Computed values

1. ZnMg3Ge8O20 (space group Pm): DFT-r2SCAN average distance from the Zn site to its 8 nearest neighbors 2.383 angstrom